Br12RuY7 (R-3); r2SCAN+rVV10; spontaneous magnetization: 0.019 T; spin polarization at the Fermi level: -97 %